Calculated properties

According to PET-OMat-S (machine-learned potential), Ir_Co in Mn₆CoPt in P4/mmm (site fraction 1/4) has a substitution energy E_sub of -0.32 eV.